DFT results

Within DFT-LDA, NbAgCo₃Ni [R3m] (remark: doubtful) is found to have an E_f of -0.1 eV per atom.
NaAg₄Br₅ [I4/mmm] ((001) biaxial strain, ε = -1.6%) was studied in hybrid DFT (HSE06), where its lattice parameter along the a axis equals 4.077 Å, its cell length c equals 29.76 Å, its ρ equals 5.734 g/cm³, its average nearest-neighbor distance equals 2.883 Å, its shortest Ag nearest-neighbour distance equals 2.883 Å and its distance from silver to the furthest atom in its first coordination sphere equals 2.977 Å.